DFT results

compound & symmetry & method & electronic permittivity by r2SCAN \\
\hline
CO2 & R-3m & r2SCAN & 2.02 \\
KNaTe & Pnma & r2SCAN & 4.00 \\
Al$_5$V$_5$O$_{20}$·H$_2$O & P1, no. 1 & r2SCAN & 2.51 \\
AlCuBPN$_4$ & I$\bar{4}$, no. 82 & r2SCAN & 5.44 \\